1. Zr₂B₃ (#63): DFT-r2SCAN electronic density of states near the Fermi level (within about 0.2 eV) 0.356 states/eV per atom
2. CePt2Zn3 (P6/mmm): DFT (LDA) electronic density of states near the Fermi level (within about 0.2 eV) 1.487 states/eV per atom, DOS spin polarization near EF 49.62 %, largest atomic spin magnetic moment 0.440 Bohr magnetons
3. WOI3 (C2/m): MS-PBEl electronic density of states near the Fermi level (within about 0.2 eV) 0.772 states/eV per atom
4. A15 V₃Au, under uniaxial strain of +1% in the [001] direction: WC electronic density of states near the Fermi level (within about 0.2 eV) 1.797 states/eV per atom
5. Ni3Ag3Ga2 (Pmmm), on the lattice of Ni3Cu3Ga2: r²SCAN+rVV10 electronic density of states near the Fermi level (within about 0.2 eV) 0.349 states/eV per atom
6. SnMo₂S₃Se₃ (#156): HSE06+D3(BJ) electronic density of states near the Fermi level (within about 0.2 eV) 0.084 states/eV per atom
7. Ge₃Si₄C₃ (#160), in the unit cell of Sn₃Si₄C₃: SCAN+rVV10 (remark: doubtful) electronic density of states near the Fermi level (within about 0.2 eV) 0.082 states/eV per atom
8. WVS₄ (#35), in the unit cell of WMoS₄: vdW-DF3-opt1 electronic density of states near the Fermi level (within about 0.2 eV) 0.509 states/eV per atom
9. TaMo3Ni2Co2 (Fmm2): DFT-HSE06 (remark: doubtful: the k-mesh, or the interpolation on it, may be too coarse) electronic density of states near the Fermi level (within about 0.2 eV) 0.521 states/eV per atom
10. Ti₅Al₃ (#65): DFT (LDA) electronic density of states near the Fermi level (within about 0.2 eV) 0.901 states/eV per atom
11. Ca₂Co₃Cd (#166): r²SCAN+rVV10 electronic density of states near the Fermi level (within about 0.2 eV) 0.503 states/eV per atom, DOS spin polarization near EF -26.74 %, Voigt–Reuss–Hill shear modulus 32.09 GPa, polycrystalline Young's modulus (Hill) 83.85 GPa, second-order elastic constant C11 133.7 GPa, second-order elastic constant C12 57.02 GPa
12. Nb3Ru4Ti (I4/mmm): r²SCAN+rVV10+SOC electronic density of states near the Fermi level (within about 0.2 eV) 0.876 states/eV per atom
13. Ta₂Cr (#139), +1% [110] uniaxial strain, lateral dimensions fixed: DFT-r2SCAN electronic density of states near the Fermi level (within about 0.2 eV) 1.123 states/eV per atom, Fermi-surface average of vF 3.795 10⁵ m/s, strain-induced change in total energy 1.400 meV per atom, tension-positive uniaxial stress 2.697 GPa
14. TiGa2 (Cmmm), -2.4% uniaxial strain along [010]: r²SCAN-L electronic density of states near the Fermi level (within about 0.2 eV) 0.375 states/eV per atom
15. Lu₆In₂O (#225), biaxial ε∥ = +2%, (001) plane: r²SCAN-L electronic density of states near the Fermi level (within about 0.2 eV) 0.935 states/eV per atom
16. Mo₂IrO₆ (#164): r²SCAN+SOC (remark: not the ground state) electronic density of states near the Fermi level (within about 0.2 eV) 0.178 states/eV per atom, largest atomic spin magnetic moment 1.784 Bohr magnetons, largest magnitude of the atomic orbital moment μL 0.058 Bohr magnetons